crystal, symmetry, theory, remark, B0 [GPa]
double perovskite Ba2MgTeO6, -, DFT (PBEsol), -, 125
Ta2AsP, Imm2, SevenNet-0 (machine-learned potential), -, 176
Ga2Al2PSb3, "Amm2, orthorhombic", DFT (PBEsol), -, 58
TiPtSi, "Pnma, orthorhombic", DFT (PBEsol), -, 206
Rb2Cd2OSe2, C2/m, SevenNet-l3i5 (machine-learned potential), -, 20
Mg2Cd2HgTe5, "Imm2, orthorhombic", DFT (PBEsol), -, 39
NiCu2In, "P4/mmm, tetragonal", PET-OMat-S (machine-learned potential), -, 130
Pd2CoNi, C2/m, DFT (PBEsol), -, 212
Ti8PbGe3, "Imm2, orthorhombic", MACE-MPA-0 (machine-learned potential), -, 149
MgYPt2Al2, "P-3m1, trigonal", DFT (PBEsol), -, 113
Ba2SrO3, "Immm, orthorhombic", rigid-ion Morse (force field), -, 62
Rh2CdSn3, "Fmmm, orthorhombic", DFT (PBEsol), -, 104
ZrNbAl3Ga, "R3m, rhombohedral", hybrid DFT (HSE06), -, 136
Pb6SiO8, "F-43m, cubic", MACE-MPA-0 (machine-learned potential), -, 32
BGa3Al4N8, "P3m1, trigonal", PET-MAD-S 1.6 (machine-learned potential), -, 204
Al2TeSe4, "I4/m, tetragonal", PET-OMAD-S (machine-learned potential), -, 24
LaYMo2N6, "Amm2, orthorhombic", DFT (PBEsol), -, 143
Ba2AuP, "Fm-3m, cubic", PET-OMAD-S (machine-learned potential), -, 42
RbK2OCl, "P4/mbm, tetragonal", DFT (PBEsol), -, 21
La6CuAuGa4, "I4/mmm, tetragonal", DFT (PBEsol), -, 60
CaAuZn2Ge, "I4mm, tetragonal", hybrid DFT (HSE06), -, 72
Ba4N2HBr, R-3m, DFT (PBEsol), -, 39
Sc3Pt2Zn, "P4/mmm, tetragonal", hybrid DFT (HSE06), -, 113
ScMg6Y, "P4/mmm, tetragonal", PET-MAD-S 1.6 (machine-learned potential), -, 41
AuCuIn2Te4, I-42m, PET-OMat-S (machine-learned potential), -, 42
Ag5PdSn2, "I4/mmm, tetragonal", DFT (r2SCAN), -, 101
BaCa2I2Br4, "C2, monoclinic", DFT (PBEsol), -, 20
KYTe2, R-3m, DFT (PBEsol), -, 30
BaScCu2Si2, "P-3m1, trigonal", DFT (PBEsol), -, 78
ZnIn2, "I4/mcm, tetragonal", DFT (PBEsol), -, 53
NbFe4, I4/mmm, DFT (PBEsol), -, 210
PbBi2SnO6, "R3, rhombohedral", DFT (LDA), doubtful: the cell is unstable against strain in DFT, 92